r2SCAN+rVV10 run on TiO2:Ga (α-PbO2 structure, 2 Ga_Ti and 1 V_O in the 8-f.u. cell), energetically preferred among sampled configurations, mechanically free, P1 structure (remark: not checked against measurements; the α-PbO2-type cell's phonons weren't tested) finished: average Ti–ligand bond length = 1.932 Å, CN_eff(Ti) = 5.4, average Ga–ligand bond length = 1.921 Å, CN_eff(Ga) = 4.9
DFT-PBEsol run on HfO2 [Pca21], Ag migration by the interstitial mechanism, path: the lowest for long-range travel along one line, charge 0 (remark: a rival form or path lies close; the supercell may bias an open shell's anisotropy; not checked against measurements) finished: ∂Em/∂ε_biax in the (001) plane, tensile strain positive = -158 meV/%, strain derivative of the migration barrier for uniaxial stress along [100] (tensile strain positive) = -41 meV/%
LAK on r2SCAN geometries run on amorphous oxide with a metal composition of In:Ga:Zn = 5:1:6, Zn atom (bonded to 4 O; 2.96 Å from the defect) at interstitial H (charge +1; as a hydroxyl; nearest metals Zn at 2.5 Å, In at 2.5 Å, Ga at 2.6 Å, Zn at 2.7 Å and Zn at 3.0 Å) (remark: such values missed their lab check; a learned potential made the glass; includes a lasting rearrangement of the glass) finished: nuclear quadrupole coupling constant C_Q of ⁶⁷Zn = 21.5 MHz
DFT-r2SCAN run on HfO2 in the centrosymmetric orthorhombic Pbcn structure with niobium substituting for 12.5% of the cations and nitrogen for 6.25% of the anions, zero pressure, one Hf28Nb4O60N4 SQS (remark: not checked against measurements) finished: smallest of the three pseudocubic lattice parameters = 4.892 Å, middle pseudocubic lattice parameter = 5.201 Å, longest pseudocubic lattice parameter = 5.741 Å
LDA on r2SCAN+rVV10 geometries run on substrate-free HfO2 film with a thickness of 6 cation layers, cut parallel to the (001) plane of the polar Pca21 crystal, polar axis ∥ c, per 1×2 cell of 52 Å²: 2 OH⁻ on the positive face, 2 H⁺ on the negative face, 2 Sm-for-Hf substitutions, 1 O vacancy, with Sm in the surface cation layer at the positive end of the polarization (remark: the same calculation in r2SCAN+rVV10 missed its lab check; includes a lasting rearrangement of the host; the doped film is only metastable with the dopants in the middle) finished: segregation energy from the film's middle (negative if favorable) = -0.358 eV per Sm
optB88-vdW//rev-vdW-DF2 run on the reaction cyclo[C(CH2CH3)(SiI3)CHCHCHCH]* → (EtCp)* + SiI3* on Si-terminated IrSi(011) (axes b < a < c) (remark: not checked against measurements) finished: ΔrE for separately adsorbed species = -1.29 eV
HSE06 on r2SCAN geometries run on amorphous InGaZnO4, Ga atom (bonded to 4 O; 2.69 Å from the defect) at interstitial H (charge -1; as H on metal; nearest metals Ga at 1.8 Å, In at 1.9 Å, Ga at 2.7 Å, Zn at 3.0 Å and In at 3.1 Å) (remark: such values missed their lab check; a learned potential made the glass; usually not the lowest form at this charge; the sign means little, as η is near 1) finished: C_Q (e²qQ/h) of ⁷¹Ga = 19.6 MHz
RPBE//rev-vdW-DF2 run on HCOO* → CO2* + H* on Co(0001) (remark: not checked against measurements) finished: ΔrE for separately adsorbed species = -0.19 eV
DFT-PBEsol run on tetragonal (P42/nmc) ZrO2:Ca with Ca at a cation-site fraction of 6.25% and compensating V_O at an O-site fraction of 3.12%, zero pressure, one Zr30Ca2O62 SQS (remark: the same calculation in r2SCAN+rVV10 missed its lab check; the tetragonal cell is distorted, and is tetragonal only on average; the cell is held, and may deform if free; functionals disagree widely) finished: mean static dielectric constant at fixed strain = 44.2, smallest principal component of the clamped static dielectric tensor = 27.7, middle principal static relative permittivity at fixed strain = 40.9, largest principal low-frequency dielectric constant, clamped (fixed strain) = 64.0
DFT-r2SCAN run on amorphous GaZnO_x (Ga/Zn = 5/1), Ga atom (bonded to 5 O; 2.59 Å from the defect) at interstitial H (charge +1; as a hydroxyl; nearest metals Zn at 2.4 Å, Ga at 2.6 Å, Ga at 2.6 Å, Zn at 2.8 Å and Zn at 2.8 Å) (remark: such values missed their lab check; a learned potential made the glass) finished: C_Q (e²qQ/h) of ⁷¹Ga = -16.3 MHz, EFG tensor asymmetry = 0.34
DFT-r2SCAN run on amorphous oxide with a metal composition of In:Ga:Zn = 1:3:6, O atom (neighbours Ga at 1.85 Å (which has 4 O), Zn at 1.97 Å (5 O), Zn at 1.99 Å (4 O), Zn at 2.19 Å (5 O); 2.39 Å from the defect) at interstitial H (charge 0; as H on metal; nearest metals Zn at 1.8 Å, Zn at 2.4 Å, Ga at 2.7 Å, Ga at 2.8 Å and In at 3.3 Å) (remark: a learned potential made the glass; the structure isn't a minimum in HSE06; this form is never the stable one in HSE06) finished: ¹⁷O Fermi contact term = -51.7 MHz, ¹⁷O HFC tensor principal value of least magnitude = -33.2 MHz, intermediate-magnitude principal component of the oxygen-17 hyperfine interaction = -33.4 MHz, principal ¹⁷O HFCC (largest in magnitude) = -88.6 MHz
PBEsol (partly with r2SCAN force constants) + T-matrix and Boltzmann transport run on AlN, O_i center, 1E20 defects/cc, defect charge -2, free-carrier scattering off (remark: the same calculation in r2SCAN missed its lab check on dopants that give free carriers; the defect's scattering is probably a little low) finished: mode-averaged phonon-defect scattering rate at ν = 2 THz = 4.3 ns⁻¹, mode-averaged phonon-defect scattering rate at ν = 3 THz = 38 ns⁻¹, mode-averaged phonon-defect scattering rate at ν = 4 THz = 250 ns⁻¹, mode-averaged phonon-defect scattering rate at ν = 6 THz = 150 ns⁻¹, mode-averaged phonon-defect scattering rate at ν = 8 THz = 150 ns⁻¹, mode-averaged phonon-defect scattering rate at ν = 12 THz = 140 ns⁻¹